Simulation summary

SnSi2O6 [C222], at 5 GPa
functional: DFT (PBE)
largest Sn–ligand distance in the first coordination shell: 1.933 angstrom
change in cell volume: -6.113 %

Al₇Ge₂Si₇ [P3m1], fixed Sn₇Ge₂Si₇ cell
functional: DFT (PBEsol)
density of states N(E) averaged over approximately E_F ± 0.4 eV: 0.508 states/eV per atom

MgZn₅O₆ (magnesium zinc oxide) [P3m1], ε_biax = +2% in the (0001) plane, all other strains zero
functional: DFT (PBE)
mean distance to the closest neighbouring atom: 2.028 angstrom
minimum distance from Mg to its nearest neighbors: 2.017 angstrom
largest Mg–ligand distance in the first coordination shell: 2.022 angstrom

In₄AlN₃As₂ [R3m]
functional: DFT (PBE)
E_form: 0.03 eV atom⁻¹